Computed values

* Ca₃Ni₂Cu₂P₄ (P3̄m1): r2SCAN meta-GGA C11 186 GPa, C12 69.2 GPa, C13 43.3 GPa, C33 142 GPa, C44 51.0 GPa, C14 4.9 GPa
* La3FeC4 (C2/m): r2SCAN meta-GGA C46 14.6 GPa
* Li₂Cu₂O(SO₄)₂ (P4₂): r2SCAN meta-GGA C16 -4.2 GPa
* Gd2SiO4Te (Pbcm): r2SCAN meta-GGA C44 54.4 GPa, C55 51.7 GPa, C66 61.3 GPa
* Ba2AlSn2 (Ibam): r2SCAN meta-GGA C44 10.0 GPa, C55 15.7 GPa, C66 11.2 GPa
* Ni₅Cr(PO₄)₆ (R3): r²SCAN+U C15 0.2 GPa
* LiAgF₄ (C2/c): r2SCAN meta-GGA C11 83.8 GPa, C12 22.3 GPa, C13 35.1 GPa, C22 46.0 GPa, C23 32.6 GPa, C33 84.3 GPa
* Ca₅Al (C2/m): r2SCAN meta-GGA C11 38.6 GPa, C12 12.6 GPa, C13 8.6 GPa, C22 43.2 GPa, C23 14.5 GPa, C33 33.1 GPa
* MoTe₂ (molybdenum(IV) telluride) (P6̄m2): r²SCAN+rVV10 C11 126 GPa, C12 34.3 GPa, C13 13.8 GPa, C33 35.1 GPa, C44 8.4 GPa
* Ca3Rh2Zn9 (Immm): r2SCAN meta-GGA C44 18.9 GPa, C55 41.8 GPa, C66 46.6 GPa
* TaMo₂ (Cmcm): r2SCAN meta-GGA C11 456 GPa, C12 147 GPa, C13 152 GPa, C22 391 GPa, C23 212 GPa, C33 399 GPa
* YMo₆Se₄S₄ (P1): r2SCAN meta-GGA C11 157 GPa, C12 44.3 GPa, C13 51.1 GPa, C22 147 GPa, C23 51.2 GPa, C33 146 GPa